At the r²SCAN ΔSCF on r²SCAN+rVV10 geometries level, a surface Ti atom (bonded to 5 O, and to O of the adsorbate; 0.7 Å below the adsorbate-free surface's top heavy atom) beside intact adsorbed SiMe3(OMe) on bare anatase TiO2(101) (coverage 0.86 per nm²) (remark: its lab check passed, but had no case like this; its calibration, in a metal, may not carry over; less sure, as electrons probably drifted into a level that the hole pulls down; less sure for a transition metal in a compound) shows a Ti 2p3/2 core ionization energy (relative to the vacuum level of the surface with no adsorbate, calibrated using one experimental peak) of 463.44 eV.
According to PBEsol ΔSCF on r²SCAN+rVV10 geometries, a surface Ti atom (bonded to 5 N, and to Si of the adsorbate; level with the adsorbate-free surface's top heavy atom) beside the adsorbed product of the step SiH2I2 → SiH2I* + I* on bare TiN(100) (coverage 0.86 per nm²) (remark: its lab check passed, but had no case like this; the program warned about the relaxation's electronic state; its calibration, in a metal, may not carry over; the product may have lower forms) has a Ti 2p3/2 binding energy (referenced to the Fermi level, calibrated to one measured line) of 454.80 eV.